DFT results

With r²SCAN, we obtain for Lu2O2Te (P-3m1) ((10-10) in-plane biaxial strain of +1%, no out-of-plane cell relaxation) an energy relative to the unstrained structure of 2.969 meV atom⁻¹ and an avg. in-plane stress (+ = tension) of 2.599 GPa.
Calculations on scheelite scandium vanadate ((001)-plane biaxial strain: -1.5%) with PET-OMat-S (machine-learned potential) yield an energy relative to the unstrained structure of 4.847 meV atom⁻¹ and an avg. in-plane stress (+ = tension) of -4.852 GPa.
Calculations on GaBP2 (P-4m2) (+1.6% uniaxial strain parallel to [100]) with r²SCAN yield an energy relative to the unstrained structure of 2.750 meV atom⁻¹ and a uniaxial tensile stress (negative in compression) of 3.437 GPa.
Calculations on TiSnO4 (I-4m2) ((001)-plane biaxial strain: +4.5%) with PET-OMAD-S+D3(BJ) (machine-learned potential) yield an energy relative to the unstrained structure of 34.66 meV atom⁻¹ and an avg. in-plane stress (+ = tension) of 9.692 GPa.
With PET-OMAD-S (machine-learned potential), we obtain for zinc-blende magnesium selenide (F-43m) ((111)-plane biaxial strain: +2.4%) an energy relative to the unstrained structure of 6.073 meV atom⁻¹ and an avg. in-plane stress (+ = tension) of 1.608 GPa.
With r²SCAN, we obtain for ordered Ge0.75Si0.25 (P3m1) ((0001)-plane biaxial strain: -2%) an energy relative to the unstrained structure of 12.17 meV atom⁻¹ and an avg. in-plane stress (+ = tension) of -4.439 GPa.
Calculations on CdPbF6 (R-3) ((0001) in-plane biaxial strain of +3%, no out-of-plane cell relaxation) with LDA yield an energy relative to the unstrained structure of 5.815 meV atom⁻¹ and an avg. in-plane stress (+ = tension) of 1.919 GPa.
With PBEsol, we obtain for ordered AlSb0.6As0.4 (Cm) ((001)-plane biaxial strain: +1.5%) an energy relative to the unstrained structure of 3.783 meV atom⁻¹ and an avg. in-plane stress (+ = tension) of 1.505 GPa.
Calculations on InGaO3 (Cmc21) (-0.75% uniaxial strain along [100]) with r2SCAN+D3(BJ) yield an energy relative to the unstrained structure of 0.444 meV atom⁻¹ and a uniaxial tensile stress (negative in compression) of -1.532 GPa.
With PBEsol, we obtain for WZ indium(III) phosphide ((11-20)-plane biaxial strain: -0.8%) an energy relative to the unstrained structure of 1.401 meV atom⁻¹ and an avg. in-plane stress (+ = tension) of -1.007 GPa.
Calculations on magnesia (MgO) (P3m1) (+3.6% shear deformation between [1-100] and [11-20]) with rigid-ion Morse (force field) yield an energy relative to the unstrained structure of 1.306 meV atom⁻¹ and a σ_shear of 0.958 GPa.
With PBEsol, we obtain for rock-salt yttrium mononitride ((001)-plane biaxial strain: +1.5%) an energy relative to the unstrained structure of 7.429 meV atom⁻¹ and an avg. in-plane stress (+ = tension) of 5.333 GPa.
With MACE-MPA-0 (machine-learned potential), we obtain for La2YO3 (P-3m1) (-1.2% biaxial strain in the (0001) plane) an energy relative to the unstrained structure of 3.268 meV atom⁻¹ and an avg. in-plane stress (+ = tension) of -2.765 GPa.
Calculations on NbPt2 (Immm) ((001)-plane biaxial strain: +1.6%) with PET-MAD-S 1.6 (machine-learned potential) yield an energy relative to the unstrained structure of 9.078 meV atom⁻¹ and an avg. in-plane stress (+ = tension) of 5.550 GPa.
With MACE-MPA-0 (machine-learned potential), we obtain for pyrochlore Lu2V2O7 (Fd-3m) (+1.2% uniaxial strain parallel to [110]) an energy relative to the unstrained structure of 1.072 meV atom⁻¹ and a uniaxial tensile stress (negative in compression) of 2.543 GPa.
Calculations on AuBiS2 (R-3m) ((0001)-plane biaxial strain: +1.5%) with N12 yield an energy relative to the unstrained structure of 1.606 meV atom⁻¹ and an avg. in-plane stress (+ = tension) of 0.737 GPa.
Calculations on Al2BP2As (I-4m2) ((001)-plane biaxial strain: -0.8%) with PET-OMat-S (machine-learned potential) yield an energy relative to the unstrained structure of 1.130 meV atom⁻¹ and an avg. in-plane stress (+ = tension) of -1.250 GPa.
Calculations on MnP-type palladium monosilicide ((100)-plane biaxial strain: -2.4%) with r2SCAN-L (remark: doubtful) yield an energy relative to the unstrained structure of 11.93 meV atom⁻¹.
With WC, we obtain for Ga3P2As (P3m1) ((0001)-plane biaxial strain: -1.5%) an energy relative to the unstrained structure of 5.671 meV atom⁻¹ and an avg. in-plane stress (+ = tension) of -2.883 GPa.
With r²SCAN, we obtain for ordered Mg0.5Zn0.5O (Pmn21) ((001)-plane biaxial strain: -0.8%) an energy relative to the unstrained structure of 0.960 meV atom⁻¹ and an avg. in-plane stress (+ = tension) of -1.091 GPa.
Calculations on MgZn5O6 (P-3m1) (+1% uniaxial strain parallel to [0001]) with r2SCAN+D4 yield an energy relative to the unstrained structure of 0.791 meV atom⁻¹ and a uniaxial tensile stress (negative in compression) of 2.669 GPa.
With PBEsol, we obtain for Si2CGe (I-42d) (-0.75% biaxial strain in the (001) plane) an energy relative to the unstrained structure of 1.278 meV atom⁻¹ and an avg. in-plane stress (+ = tension) of -1.797 GPa.
With EAM (force field), we obtain for 2H-elemental silver ((11-20)-plane biaxial strain: -1%) an energy relative to the unstrained structure of 1.662 meV atom⁻¹ and an avg. in-plane stress (+ = tension) of -1.543 GPa.
With rev-vdW-DF2, we obtain for 3R-WS2 (R3m) (+4.5% shear strain between [1-100] and [11-20]) an energy relative to the unstrained structure of 10.72 meV atom⁻¹ and a σ_shear of 4.229 GPa.
With r2SCAN+D3(BJ), we obtain for Ag5Sn (P-62m) ((0001) in-plane biaxial strain of +2%, no out-of-plane cell relaxation) (remark: doubtful) an energy relative to the unstrained structure of 9.912 meV atom⁻¹.
Calculations on InGaSTe2 (Cc) ((001)-plane biaxial strain: -1.5%) with LDA yield an energy relative to the unstrained structure of 3.183 meV atom⁻¹ and an avg. in-plane stress (+ = tension) of -1.228 GPa.
With HSE06, we obtain for Zn3Al (C2/m) (-1% biaxial strain in the (010) plane) (remark: doubtful: the k-mesh, or the interpolation on it, may be too coarse) an energy relative to the unstrained structure of 1.558 meV atom⁻¹ and an avg. in-plane stress (+ = tension) of -1.108 GPa.
Calculations on PtAu3 (C2/m) ((001)-plane biaxial strain: +1.2%) with EAM (force field) yield an energy relative to the unstrained structure of 1.762 meV atom⁻¹ and an avg. in-plane stress (+ = tension) of 1.296 GPa.
With MACE-MPA-0 (machine-learned potential), we obtain for chromium monogermanide (CrGe) (P213) ((001)-plane biaxial strain: +1.5%) an energy relative to the unstrained structure of 5.147 meV atom⁻¹ and an avg. in-plane stress (+ = tension) of 3.899 GPa.
Calculations on silicon disulfide (SiS2) (Pna21) ((001)-plane biaxial strain: -0.75%) with SCAN+rVV10 yield an energy relative to the unstrained structure of 0.927 meV atom⁻¹ and an avg. in-plane stress (+ = tension) of -0.816 GPa.
With r²SCAN, we obtain for yttrium dialuminide (YAl2) (P6/mmm) ((0001)-plane biaxial strain: +1%) (remark: doubtful) an energy relative to the unstrained structure of 1.900 meV atom⁻¹.
With r²SCAN, we obtain for TaRu5Si4 (P4/mmm) (+1.5% biaxial strain in the (110) plane, other dimensions held) (remark: doubtful) an energy relative to the unstrained structure of 10.72 meV atom⁻¹.